DFT results

* amorphous Ga-Zn oxide (Ga:Zn = 1:2), Zn atom (bonded to 5 O; to 4 O without the defect; 3.97 Å from the defect) at an O vacancy (charge 0; the missing O was bonded to 1 Ga and 3 Zn; nearest metals Ga at 1.4 Å, Zn at 1.6 Å, Zn at 2.2 Å, Zn at 2.3 Å and Zn at 3.2 Å): DFT (r2SCAN) (remark: not checked against measurements; a learned potential made the glass; with the core hole its sign may differ) initial-state Zn 1s binding-energy shift (relative to its element's mean in the defect-free film) 0.52 eV, initial-state Zn 1s binding-energy shift (relative to the same atom without the defect) 0.02 eV
* amorphous In-Ga-Zn-O (In:Ga:Zn = 2:1:3), Zn atom (bonded to 3 O; 3.95 Å from the defect) at an O vacancy with one H 2.2 Å away (charge -1; as H on metal; the missing O was bonded to 1 Ga and 2 Zn; the metals nearest to the vacant site are In at 1.6 Å, In at 1.8 Å, Ga at 2.5 Å, Zn at 2.6 Å and Zn at 3.2 Å): DFT (r2SCAN) (remark: not checked against measurements; a learned potential made the glass; the structure isn't a minimum in HSE06; metals trap two of the electrons, and in HSE06 such forms are almost never as stable as charge +1; includes a lasting rearrangement of the glass; without the cell's charged background, about 0.2 eV higher per unit of positive charge; with the core hole its sign may differ) initial-state Zn 1s binding-energy shift (relative to its element's mean in the defect-free film) 0.43 eV, initial-state Zn 1s binding-energy shift (relative to the same atom without the defect) -0.08 eV